Computed values

Q: What does PBEsol give for a neutral Na vacancy (site 2 of 2) in Na3BrI2 (Immm) (30-atom cell, from the pure elements)?
A: The ΔEf is 3.71 eV.

Q: What does SOGGA give for neutral interstitial Ge in PtGeTe (P213, No. 198) (pure-element reservoirs, 24-atom supercell) (remark: doubtful: it includes the strain energy of another functional's geometry)?
A: The ΔEf is 2.56 eV.

Task: estimate the vdW-DF-cx result for a neutral Li interstitial in TaSi3C4 (Amm2) (32-atom cell, from the pure elements) (remark: doubtful: it includes the strain energy of another functional's geometry).
Answer: ΔEf 1.42 eV

Q: What does AM05 give for a neutral Zn-on-Ga antisite in ZnGaNO (Pmc21) (32-atom cell, from the pure elements) (remark: doubtful: it includes the strain energy of another functional's geometry)?
A: The ΔEf is 2.49 eV.